Compound & Symmetry & Case & Functional & Remark & Result \\
\hline
Mn2TiS4 & Cm & -0.8% biaxial strain in the (001) plane & DFT-r2SCAN & - & volume 18.4 Å³ per atom \\
rhombohedral ZnInPTe & R3m & - & DFT-r2SCAN & - & formation energy -0.46 eV per atom \\
orthorhombic Ta$_{3}$V$_{3}$N$_{10}$ & Amm2 & +1% (001) biaxial strain, out-of-plane dimension fixed & DFT-r2SCAN & - & computed band gap 0.76 eV \\
α-TeVO$_{4}$ & - & under biaxial strain of +0.5% in the (100) plane & DFT-r2SCAN & - & largest spin moment on one atom 1.037 μB; energy relative to the unstrained cell 0.266 meV/atom; mean in-plane stress, positive in tension 0.978 GPa \\
triclinic YBrClI & P$\bar{1}$ & +0.5% uniaxial deformation along [010] & HSE06+D3(BJ) & doubtful & hole mass (harmonic mean over directions) 3.595 m_e \\
monoclinic OsS$_{2}$Cl$_{12}$ & C2/m & - & HISS & doubtful: the result may have an error that comes from the set-up or the analysis & largest spin moment on one atom 1.476 μB \\
NaLi3H4Se4 & P2 & - & DFT-r2SCAN & - & formation energy -0.72 eV per atom \\
monoclinic C₁₂H₈AgN₅O₃ & C2 & 1.5 GPa & rVV10 & - & mean electron effective mass 2.15 electron masses \\
cubic Li$_{3}$Tl & Fm$\bar{3}$m & - & DFT-HSE06 & - & density of states within about 0.2 eV of the Fermi level 0.318 states/eV per atom; mean Fermi velocity 10.37 10⁵ m/s \\
tetragonal TiCoIrCu & P4$_{2}$22 & fixed TiCoIrAl cell & N12 & - & density of states within about 0.4 eV of the Fermi level 0.909 states/eV per atom; spin polarisation near the Fermi level -27.62 %; largest spin moment on one atom 0.640 μB \\
orthorhombic Ag$_{12}$AuSb$_{3}$ & Fmm2 & - & PET-MAD-S 1.6 (machine-learned potential) & - & shear modulus (Hill average) 20.95 GPa; Young's modulus (Hill average) 58.17 GPa; Poisson's ratio (Hill average) 0.388; longitudinal speed of sound in a polycrystal 3.350 km/s; transverse speed of sound in a polycrystal 1.432 km/s; elastic Debye temperature 181.0 K \\
hexagonal Fe$_{2}$Co$_{7}$ & P$\bar{6}$2m & - & PET-OMat-S (machine-learned potential) & - & formation energy 0.06 eV per atom \\